Calculated properties

Compound & Space group & System & Functional & Remark & Result \\
\hline
LiOsAs (lithium osmium arsenide) & #129 & - & r2SCAN+rVV10 & - & magnetic moment 0.00 μB/atom \\
BiSbSeS2 & R3m & - & r2SCAN+rVV10 & without LO-TO splitting & highest zone-center phonon 269 cm-1 \\
CNOF$_5$ & #1 & - & the Bethe-Salpeter equation for an X-ray absorption spectrum (on r2SCAN's bands) & - & cross-section at the first peak of the N K edge by the Bethe-Salpeter equation 8.203 Mb \\
AlIBr$_2$ & #8 & temperature: 300, carriers: holes, doping: 19 & strained cells' stresses (r2SCAN+rVV10) & - & longitudinal modulus, as AMSET was given it 33 GPa \\